Simulation summary

compound; symmetry; system; functional; remark; result
SmBi2O4Cl; P4/mmm; T/K = 600; r²SCAN; -; "lattice thermal conductivity (a) 4.2 W/(m K); lattice thermal conductivity (b) 4.2 W/(m K); lattice thermal conductivity (c) 0.66 W/(m K)"
LaZnAsSe; R-3m; at 300 K; r2SCAN+rVV10; -; "lattice thermal conductivity (a) 3.4 W/(m K); lattice thermal conductivity (b) 3.4 W/(m K); lattice thermal conductivity (c) 0.74 W/(m K)"
Cd2FeGeO4; P1; T/K = 300; r2SCAN+U; -; "lattice thermal conductivity 1.2 W/(m K); isotopically pure lattice thermal conductivity 1.2 W/(m K); lattice thermal conductivity in 100 nm grains 1.1 W/(m K); lattice thermal diffusivity 0.48 mm²/s; isochoric heat capacity 2.51 MJ/(m³ K); heat capacity weighted anharmonic linewidth percent of frequency 7.3"
silver bismuth cadmium oxide Ag3BiCd2O6; C2/m; T/K = 300; r²SCAN; -; "lattice thermal conductivity 5.2 W/(m K); isotopically pure lattice thermal conductivity 5.2 W/(m K); lattice thermal conductivity in 100 nm grains 3.0 W/(m K); lattice thermal diffusivity 2.3 mm²/s; isochoric heat capacity 2.23 MJ/(m³ K); heat capacity weighted anharmonic linewidth percent of frequency 3.0"
PbFCl-type LaSF; -; T/K = 600; r²SCAN; -; "lattice thermal conductivity (a) 2.4 W/(m K); lattice thermal conductivity (b) 2.4 W/(m K); lattice thermal conductivity (c) 2.2 W/(m K)"
K3Cu2O4; Cmcm; at 300 K; r²SCAN; -; "lattice thermal conductivity 2.5 W/(m K); isotopically pure lattice thermal conductivity 2.5 W/(m K); lattice thermal conductivity in 100 nm grains 2.2 W/(m K); lattice thermal diffusivity 1.2 mm²/s; isochoric heat capacity 2.12 MJ/(m³ K); heat capacity weighted anharmonic linewidth percent of frequency 3.0"
MgSiF6; R-3; T/K = 600; r²SCAN; -; "lattice thermal conductivity 3.3 W/(m K); isotopically pure lattice thermal conductivity 3.3 W/(m K); lattice thermal conductivity in 100 nm grains 2.9 W/(m K); lattice thermal diffusivity 0.98 mm²/s; isochoric heat capacity 3.38 MJ/(m³ K); heat capacity weighted anharmonic linewidth percent of frequency 3.8"
Nb-Co-Al-Bi compound Nb2Co2AlBi; I-42d; T/K = 300; r²SCAN; -; "lattice thermal conductivity 12 W/(m K); isotopically pure lattice thermal conductivity 12 W/(m K); lattice thermal conductivity in 100 nm grains 6.4 W/(m K); lattice thermal diffusivity 5.3 mm²/s; isochoric heat capacity 2.21 MJ/(m³ K); heat capacity weighted anharmonic linewidth percent of frequency 0.59"
potassium magnesium fluoride K2MgF4; I4/mmm; T/K = 300; r²SCAN; -; "lattice thermal conductivity (a) 4.8 W/(m K); lattice thermal conductivity (b) 4.8 W/(m K); lattice thermal conductivity (c) 2.4 W/(m K)"
W-Al compound WAl12; Im-3; T/K = 600; r²SCAN; "metallic, and in good metals electrons carry most of the heat; by r2SCAN, their part is 31 W/(m K) at 300 K; the lattice part leaves out scattering by electrons, so may be too high"; "lattice thermal conductivity 2.7 W/(m K); isotopically pure lattice thermal conductivity 2.7 W/(m K); lattice thermal conductivity in 100 nm grains 2.3 W/(m K); lattice thermal diffusivity 1.1 mm²/s; isochoric heat capacity 2.44 MJ/(m³ K); heat capacity weighted anharmonic linewidth percent of frequency 3.2"
barium strontium silver phosphide BaSrAg2P2; P-3m1; T/K = 300; r2SCAN+rVV10; -; "lattice thermal conductivity 3.9 W/(m K); isotopically pure lattice thermal conductivity 4.0 W/(m K); lattice thermal conductivity in 100 nm grains 2.9 W/(m K); lattice thermal diffusivity 2.4 mm²/s; isochoric heat capacity 1.63 MJ/(m³ K); heat capacity weighted anharmonic linewidth percent of frequency 1.3"
magnesium oxide MgO; -; T/K = 600; r²SCAN; -; "lattice thermal conductivity 26 W/(m K); isotopically pure lattice thermal conductivity 27 W/(m K); lattice thermal conductivity in 100 nm grains 18 W/(m K); lattice thermal diffusivity 6.2 mm²/s; isochoric heat capacity 4.11 MJ/(m³ K); heat capacity weighted anharmonic linewidth percent of frequency 2.0"